Computed values

According to PBEsol, GaInSb$_{2}$ (C2) has a calculated highest occupied to lowest unoccupied eigenvalue gap of 0.000 eV.